compound, system, theory, remark, result
Au substituted at the Zr position in non-crystalline ZrB₂, average over sites, RPBE on r2SCAN geometries, not checked against measurements; a learned potential made the glass; some hops differ from the host atom's; sites were chosen for an easy hop of the host's atom, "binding energy with an adjacent zirconium vacancy, positive when binding is favorable 0.49 eV"
Na substituted at the Zr position in non-crystalline Ni₅₀Zr₅₀, average over sites, PBEsol on r2SCAN geometries, not checked against measurements; a learned potential made the glass; only 1 site gave a value; sites were chosen for an easy hop of the host's atom, "binding energy with an adjacent zirconium vacancy, positive when binding is favorable 0.17 eV; vacancy-mediated migration barrier into an adjacent Zr vacancy 0.11 eV"